Calculated properties

## hexagonal La$_2$O$_3$ in P-3m1, Si-O pair (Si$_{La}$–O$_{i}$), charge 0, spin 1/2, about C1 symmetry, nucleus: La with 7 O at 2.37 to 2.72 Å, 2.49 Å from the atom with the most spin
HSE06 hybrid DFT results
remark: this charge is never the stable one; the isotropic part lacks core polarization
isotropic ¹³⁹La hyperfine coupling a: 74.5 MHz
axial ¹³⁹La hyperfine coupling b (A∥ = a + 2b): 28.9 MHz